Computed values

Q: What does ωB97X-D3(BJ) give for the reaction of TaCl$_5$ with Si$_2$Cl$_6$ to form Ta(SiCl$_3$)Cl$_4$ and SiCl$_4$ in the gas phase?
A: The reaction entropy at 298 K and 1 bar is -3.1 J/(mol K) and the zero-point contribution to the reaction enthalpy is 0.7 kJ/mol.

Q: What does ωB97X-D3(BJ) give for the gas-phase reaction MoOCl4 + SiH(OSiH3)3 → MoO(Si(OSiH3)3)Cl3 + HCl (second reactant: a molecular model of a hydride; surface modeled: silica) (remark: a species has a lower, rearranged form)?
A: The reaction entropy at 298 K and 1 bar is -34.0 J/(mol K) and the zero-point contribution to the reaction enthalpy is -4.4 kJ/mol.

Q: What does ωB97X-D3(BJ) give for the gas-phase reaction Hf(CH3O)3Cp + cyclo[CH2SiH2CH2SiH2] → Hf(CH2SiH2CH2SiH2OCH3)(CH3O)2Cp (second reactant: a molecular model of a carbosilane ring of two Si; surface modeled: a low-k organosilicate) (remark: the new group bends back onto the metal, which a surface may not allow; the bond is only partly broken in the product)?
A: The reaction entropy at 298 K and 1 bar is -248.4 J/(mol K) and the zero-point contribution to the reaction enthalpy is 19.1 kJ/mol.

Q: What does ωB97X-D3(BJ) give for the vapor-phase exchange reaction of In(CH$_3$)$_3$ with SiH$_3$N(CH$_3$)$_2$ yielding In(N(CH$_3$)$_2$)(CH$_3$)$_2$ and SiH$_3$CH$_3$?
A: The reaction entropy at 298 K and 1 bar is -31.2 J/(mol K) and the zero-point contribution to the reaction enthalpy is 1.7 kJ/mol.

Q: What does ωB97X-D3(BJ) give for the protonolysis reaction SiHCl$_3$(g) + HCOOH(g) → SiCl$_3$OCHO(g) + H$_2$(g)?
A: The reaction entropy at 298 K and 1 bar is -43.8 J/(mol K) and the zero-point contribution to the reaction enthalpy is -20.7 kJ/mol.

Task: estimate the ωB97X-D3(BJ) result for the gas-phase reaction Si(CH3)3(NHSi(CH3)3) + Si(OH)(CH3)(OSiH3)2 → Si(CH3)(OSiH3)2(OSi(CH3)3) + Si(CH3)3(NH2) (second reactant: a molecular model of a silanol beside a methyl; surface modeled: a low-k organosilicate).
Answer: reaction entropy at 298 K and 1 bar -11.5 J/(mol K) and zero-point contribution to the reaction enthalpy 2.4 kJ/mol

Q: What does ωB97X-D3(BJ) give for the exchange reaction IrF$_6$(g) + BCl$_3$(g) → IrClF$_5$(g) + BCl$_2$F(g)?
A: The reaction entropy at 298 K and 1 bar is 24.8 J/(mol K) and the zero-point contribution to the reaction enthalpy is 0.6 kJ/mol.

Q: What does ωB97X-D3(BJ) give for the exchange reaction RhCl(CO)$_2$(g) + Al(CH$_3$)$_3$(g) → Rh(CH$_3$)(CO)$_2$(g) + Al(CH$_3$)$_2$Cl(g)?
A: The reaction entropy at 298 K and 1 bar is 9.9 J/(mol K) and the zero-point contribution to the reaction enthalpy is 0.7 kJ/mol.